Computed values

According to r2SCAN molecular dynamics, one impact of a neutral 25 eV Ar atom on clean Si$_{0.5}$Ge$_{0.5}$(100)-p(2×2) surface with buckled dimers (θ = 0° from the surface normal, impact parameter b = 0.80 Å (Ge, top layer) and 1.81 Å (Ge, depth 1.5 Å), T$_{slab}$ = 0 K, depth = 0 at the topmost host atom, negative above) (remark: one trajectory, not a mean) has a projectile depth at 1.2 fs of -3.77 angstrom, a projectile depth at 7.1 fs of -3.12 angstrom, a projectile depth at 13.1 fs of -2.47 angstrom, a projectile depth at 19.2 fs of -1.82 angstrom, a projectile depth at 26.2 fs of -1.20 angstrom and a projectile depth at 28 fs of -1.08 angstrom. According to r2SCAN+rVV10//rev-vdW-DF2, surface-bound CH$_{3}$C(CH$_{2}$)CH$_{3}$ on silicon-terminated Mo$_{5}$Si$_{3}$(110) (remark: the same calculation in rev-vdW-DF2 missed its lab check) has an adsorption energy (negative values indicate binding) of -1.50 eV and a formation energy w.r.t. CH$_{4}$(g) + H$_{2}$(g) of 2.20 eV. At the r2SCAN+rVV10 level, the band of the O-H stretch of OH bonded to two Al (the lower in wavenumber of 2 such; one mode per cell) at the reacting site before the step O-H* + SiMe2(NMe2)2 → O-SiMe2(NMe2)* + HNMe2 on hydroxylated (0001) surface of α-Al$_{2}$O$_{3}$ at a bridging OH coverage of 15.3 nm⁻² (1.4 nm² per periodic cell) (remark: not checked against measurements) shows an IR intensity per cell with the field normal to the surface of 7.1 km/mol. According to DFT (r2SCAN), hydrogen interstitial defect in amorphous In-Ga-Zn oxide of metal composition In:Ga:Zn = 2:3:1 (q = +1, O–H group with O–Zn = 2.01 Å, O–In = 2.28, 2.30 Å, H···O = 2.36 Å to the next O) (remark: a learned potential made the glass; this method's wavenumbers just missed their lab check) has a harmonic wavenumber of the O–H stretching mode of 3689 1/cm, an O–H distance of 0.970 angstrom and a q$_{Bader}$(H) of 0.59 e. According to PW6B95-D3(BJ)//ωB97X-D3(BJ), the gas-phase abstraction reaction of MoOCl$_{4}$ with SiH$_{3}$ to give MoOCl$_{3}$ and SiH$_{3}$Cl (remark: the same calculation in ωB97M-V missed its lab check on transition metals' reaction enthalpies) has an enthalpy change of the reaction at 298 K of -255.0 kJ mol⁻¹. According to ωB97M-V/C-PCM//B3LYP-D4, the aqueous reaction CH3COOH + Ga(OH)2(AsH2)(H2O) → Ga(OH)2(OC(O)(CH3))(H2O) + AsH3 (undissociated molecules at 1 mol/L in pure water, no explicit solvent) (remark: checked against only a few measurements) has a Gibbs free energy change for the reaction at 25 °C of -22.7 kJ mol⁻¹. At the ωB97X-D3(BJ) level, gaseous Mo(C2H4)(CO)2⁻ (doublet, anion of: dicarbonyl(ethylene)molybdenum) shows a minimum Mo–C distance between central atom and ligand of 1.865 angstrom, a maximum Mo–C distance (central atom to ligand) of 2.184 angstrom, a θ(C–Mo–C) of 81 °, a smallest C-Mo-C2H4 angle of 105 degrees and a largest C-Mo-C2H4 angle of 111 degrees. According to r2SCAN+rVV10, F* on Ge(100)-(2×1) (1 OH + 1 H per dimer, all OH on the same side of the row) (coverage of 0.78 × 10¹⁴ cm⁻²) (remark: a bond of the surface opens) has a shortest F-Ge bond length between adsorbate and surface of 1.80 angstrom and a closest H···F hydrogen-bonding contact, surface O-H as donor of 2.00 angstrom. According to rev-vdW-DF2, an atomic F adlayer on Si-terminated C49-TiSi$_{2}$(021) (a < c < b) (slab cell with a surface area of 1.36 nm²) (remark: not checked against measurements; the surface itself rearranges; at best metastable in rev-vdW-DF2; may be far too high, as forms that rebuild the surface were set aside) has an average formation energy per adsorbate with respect to F$_{2}$ gas, 22.1 adsorbates/nm² of -3.77 eV. At the RPBE on rescaled rev-vdW-DF2 geometries level, Ni in place of one Mo atom 5.0 Å below the Si-terminated tetragonal MoSi2(112) surface (remark: the same calculation in rev-vdW-DF2 missed its lab check on pure metals) shows a formation energy of substitutional Ni with respect to elemental solid Mo and ferromagnetic bulk Ni of 1.80 eV. At the r2SCAN+rVV10 level, layered hexagonal Al$_{0.75}$Sc$_{0.25}$N doped with 16.7 cat% La, held flat (lattice-matched in plane to wurtzite (0001), biaxially strained by +3%, one SQS supercell (Al$_{28}$Sc$_{12}$La$_{8}$N$_{48}$)) shows an Al effective coordination number of 3.7, a mean Al bond length of 1.919 angstrom, a La effective coordination number of 4.3, a mean La bond length of 2.349 angstrom, a Sc effective coordination number of 4.3 and a mean Sc bond length of 2.104 angstrom. According to LDA on r2SCAN+rVV10 geometries, the Pt(001)/w-AlN(0001)/Pt(001) capacitor in short circuit (ferroelectric: 8 cation layers, single domain, electrodes: FCC Pt strained to the ferroelectric, interfaces: abrupt) (remark: the same calculation in r2SCAN+rVV10 missed its lab check; includes any change in the interface's bonding) has a ferroelectric modulation of the electron barrier height (polarisation away from minus towards the electrode) of -0.12 eV. According to DD-PBE0 on r2SCAN+rVV10 geometries, the layered Ruddlesden-Popper perovskite Ba$_{3}$Zr$_{2}$O$_{7}$ ((001) film at -2% biaxial strain, space group Ccce) (remark: not checked against measurements) has a theoretical electronic band gap of 5.4 eV. At the binary-encounter-Bethe (BEB) theory on Hartree-Fock orbitals with an ωB97M-V threshold level, gaseous GaMe(NH3) (name: ammine(methyl)gallium) (remark: not checked against measurements) shows a total electron-impact ionization cross section at 50 eV of 9.82 Å², a total electron-impact ionization cross section at 70 eV of 10.1 Å², a total electron-impact ionization cross section at 100 eV of 9.69 Å², a total electron-impact ionization cross section at 200 eV of 7.65 Å², a total electron-impact ionization cross section at 500 eV of 4.61 Å² and a total electron-impact ionization cross section at 1000 eV of 2.87 Å². At the rev-vdW-DF2 level, SiOH on Ru(0001) (remark: this method missed its lab check) shows a formation energy relative to H$_{2}$O(g), SiH$_{4}$(g) and H$_{2}$(g) of -2.55 eV. According to r2SCAN+rVV10, a Pd atom occupying a W lattice site in 2H-tungsten(IV) sulfide (remark: this charge state isn't settled) has a d$_{NN}$(Pd–S) at q = 0 of 2.32 angstrom and a Pd displacement from the ideal lattice site, charge state 0 of 0.53 angstrom.